DFT results

| crystal | system | theory | mean length of the bonds involved in the stretch [angstrom] |
|---|---|---|---|
| (101) surface of α-cristobalite SiO2 with 4.9 Q³ silanols/nm² | band of the C-C stretch of CH bonded to two C and Ru (mixed with the bend of CH bonded to two C and Ru; the higher in wavenumber of 2 such; 2 modes per cell) at the reacting site before the step O-Ru(C5H5)* + H2O → O-Ru(OH)* + CpH (earlier: RuCp2 binds at O-H and loses Cp as CpH), cell covering 1.6 square nanometres | DFT (PBEsol) | 1.440 |